Task: estimate the r²SCAN on r²SCAN+rVV10 geometries result for a surface Pt atom (bonded to H and 9 Pt; level with the adsorbate-free surface's top heavy atom; one of 6 alike) beside reacted GeH4 (split into GeH (on Pt) and 3 × H (on Pt)) on bare Pt(111) (coverage 0.94 per nm²) (remark: other products may be lower).
Answer: Bader charge of Pt (ground state) -0.03 e and Bader charge of Pt (with the core hole, counting its charge) 0.03 e